Calculated properties

1. Rb4BeO3 (P-1): HSE06 hybrid DFT theoretical band gap Eg 3.14 eV
2. clinopyroxene CaZnGe2O6 (C2/c): r2SCAN meta-GGA conduction-band effective mass 0.37 m0
3. Sr3GeO5 (P-43m): r2SCAN meta-GGA mean net atomic charge of Sr from Bader analysis 1.59 e, mean net atomic charge of Ge from Bader analysis 2.38 e, mean net atomic charge of O from Bader analysis -1.43 e
4. PbAlF5 (I4/m): r2SCAN shifted to the HSE06 gap direct absorption onset at α = 1 μm⁻¹ 7.04 eV, theoretical blueshift of the absorption onset from the bandgap 0.22 eV, direct absorption onset at α = 10 μm⁻¹ 7.25 eV, α at 589 nm (direct transitions only) 0.00 per μm, ideal solar conversion efficiency of a 0.5 micron thick PV cell without phonon-assisted absorption 0.0 %
5. Y2Ni17 (R-3m): r2SCAN meta-GGA shortest Ni–Ni bond length 2.34 Å, closest Y–Ni contact distance 2.89 Å
6. YBiMoO6 (P-31c): r2SCAN meta-GGA number of 4d electrons per molybdenum atom in filled states 3.3, Mo 4d-band center vs. VBM (occupied states) -5.16 eV, number of 2p electrons per oxygen atom in filled states 4.9, O 2p-band center vs. VBM (occupied states) -3.18 eV
7. BaSrAs3 (Cmmm): HSE06 hybrid DFT theoretical band gap Eg 0.00 eV
8. K5In3F14 (P4/mnc): r2SCAN meta-GGA ⟨V_Bader⟩(K) 20.1 Å³, ⟨V_Bader⟩(In) 11.2 Å³, ⟨V_Bader⟩(F) 16.9 Å³
9. Sr2Pd4Zn3Ge (P-4m2): r2SCAN meta-GGA number of 4d electrons per palladium atom in filled states 9.6, normalized first moment of the occupied Pd 4d projected density of states about EF -3.17 eV, number of 3d electrons per zinc atom in filled states 10, normalized first moment of the occupied Zn 3d projected density of states about EF -7.30 eV, number of 4s electrons per germanium atom in filled states 1.6, normalized first moment of the occupied Ge 4s projected density of states about EF -8.63 eV
10. ZrNi2In5 (I4/mmm): r2SCAN meta-GGA unscreened plasma frequency 4.06 eV, Fermi-surface rms average of vF 5.40 ×10⁵ m/s, ρ·λ 17.5 ×10⁻¹⁶ Ω m², lowest free-carrier plasma energy 3.11 eV, max. plasma freq. 4.46 eV, electrical resistivity times electron mean free path (ρ·λ) for transport along the best axis 14.7 ×10⁻¹⁶ Ω m²
11. C10H9Cl2HgN3 (P-1): r2SCAN+rVV10 shifted to the HSE06 gap refractive index for 589 nm light polarised at an angle of 34° to the a-axis 1.69, index of refraction at 11° to the b-axis for a wavelength of 589 nm 1.99, n (λ = 589 nm, E at 34° to c) 2.21
12. Ti4Au2Zn5 (P2/m): r2SCAN meta-GGA shortest Zn–Zn bond length 2.54 Å, closest Au–Zn contact distance 2.60 Å, closest Ti–Au contact distance 2.77 Å, closest Ti–Zn contact distance 2.82 Å